Computed values

Q: What does DD-r²SCAN give for a cobalt atom occupying a hafnium lattice site (Co_Hf) in monoclinic HfO2 (P2_1/c) (spin magnetic moments of 3 and 2 μB in charge states +2 and +1, respectively, metastable in charge state +1) (remark: the same atoms are lower as another defect; the spin is unsure; the host also self-traps holes; such values missed their lab check)?
A: The vertical optical ionization energy, hole to the valence band, initial charge state +2 is 1.94 eV.